crystal  system  theory  remark  segregation energy from an interstitial site in bulk CuAl2 (negative if bound) [eV]
interstitial N at the coincident interface between θ-phase CuAl2(001) with Al termination and WC-prototype TaN(0001) with Ta termination  most stable interstitial site, one solute atom per 1.08 nm², matched at 3:15 surface cells, rotated by 15°, TaN strained by 0.1% and -3.7%  r2SCAN  not checked against measurements; an idealized interface, with no sites tried inside the TaN  -0.46